Computed values

The (10-11) surface of palmierite-type Ba3Nb2O8 in R-3m (ending in half a plane of Ba over Ba and O, from the bulk band edges) was studied in DFT-HSE06, where its E_vac − E_CBM equals -0.3 eV. a HoAu2(110) slab in I4/mmm (HoAu2-terminated, with HoAu2 beneath) was studied in DFT-r2SCAN, where its γ_surf equals 1.1 J/m². Within r2SCAN with HSE06 band edges, a vacant O site in Cd2B2O5 (cadmium pyroborate) in P-1 (crystallographic site 2i, (x, y, z) = (0.27, 0.7, 0.06)) (remark: further charges may be stable) is found to have a (2+/0) defect level above the top of the valence band of 2.58 eV and a (2+/0) defect level below the bottom of the conduction band of 1.78 eV. K at the Ba position in 6H-perovskite Ba3MgSb2O9 (Wyckoff 4f, x = 1/3, y = 2/3, z = 0.09) was studied in r2SCAN with HSE06 band edges (remark: further charges may be stable), where its (0/1-) defect level above the top of the valence band equals 0.78 eV and its (0/1-) defect level below the bottom of the conduction band equals 4.04 eV. A (110) slab of La2Zr2O7 (lanthanum zirconate) in C2/m (O-terminated, with O and La beneath) was studied in DFT-r2SCAN, where its filled surface-state position with respect to the VB maximum equals 0.44 eV and its direction-averaged surface stress (tensile positive) equals 1.2 N/m. Within r2SCAN+rVV10, a random alloy of Bi2S1.125Se1.875 in P1 (remark: The cell didn't keep the structure that is given, since its atoms moved up to 1.1 Å from their sites, so its values are those of a distorted form; The semilocal gap was 0.17 eV narrower at other k-points than at the end members' valleys, so the gap is too wide by about that) is found to have a mixing energy of 11.0 meV atom⁻¹, an Ω (regular solution model) of 0.078 eV per shared site, a mass per unit volume of 6.92 g/cm^3 and an excess volume over the linear Vegard interpolation between end members of 6.4 %. Within r2SCAN with HSE06 band edges, O at the S position in hexagonal gallium(III) sulfide in P6_1 (6a site at (0.01, 0.67, 0.71)) is found to have a (1+/0) defect level above the top of the valence band of 0.19 eV and a (1+/0) defect level below the bottom of the conduction band of 2.74 eV. a NiPt8(100) slab in I4/mmm (terminated by a half layer of NiPt2, with 3 Pt beneath) was studied in DFT-r2SCAN, where its direction-averaged surface stress (tensile positive) equals 2.7 N/m. Within DD-RSH-CAM, F at the Se position in cristobalite-like germanium diselenide in I-42d is found to have an emission linewidth at room temperature for electron capture by the 0 charge state of 0.48 eV. Within DFT-r2SCAN, a MgRu2Ga2(110) slab in P4/mbm (terminated by a half layer of Mg, with Ru beneath) is found to have a γ_surf of 1.8 J/m². Within DFT-r2SCAN, a Sr2Mn3Sb2O2(114) slab in I4/mmm (terminated by a half layer of Mn, with SrSb beneath) is found to have a γ_surf of 0.8 J/m². Li at an interstitial site in Ba3P2Se8 in P2_1/c (growth conditions giving the lowest defect formation energy) was studied in r2SCAN+rVV10 with HSE06 band edges (remark: further charges may be stable), where its formation energy E_f of the defect with charge +1 for a Fermi level at the top of the valence band equals -0.58 eV.